crystal	system	functional	remark	result
low-density a-InGaZnO₄ (ρ = 5.53 g/cm³)	O atom (bonded to 2 In, 1 Ga and 1 Zn; 3.94 Å from the defect) at an O vacancy holding two H (charge +2; as one H on metal and a hydroxyl; the missing O was bonded to 2 In and 1 Zn; nearest metals In at 2.1 Å, In at 2.1 Å, Zn at 2.6 Å, Zn at 3.6 Å and Zn at 3.6 Å)	r²SCAN	such values missed their lab check; a learned potential made the glass; the sign means little, as η is near 1	¹⁷O C_Q -2.57 MHz; quadrupole asymmetry parameter η 0.94
a-SiO₂ with 4.1 OH/nm²	reaction O-SiHCl2* + H2O → O-SiHCl(OH)* + HCl (co-reactant's ligand exchange; following O-H* + SiHCl3 → O-SiHCl2* + HCl; the grafted Si is bonded to one O of the surface), 1.45 nm² supercell	transition-state theory on RPBE//r2SCAN+rVV10	r2SCAN+rVV10 missed its lab check on barriers; one patch of a glass that a learned potential made	log rate (base 10, s⁻¹ per free site) with the gas at 1 Torr as the initial state, at 100 °C -5.6; log rate (base 10, s⁻¹ per free site) with the gas at 1 Torr as the initial state, at 200 °C -4.2; log rate (base 10, s⁻¹ per free site) with the gas at 1 Torr as the initial state, at 300 °C -3.3; log rate (base 10, s⁻¹ per free site) with the gas at 1 Torr as the initial state, at 400 °C -2.6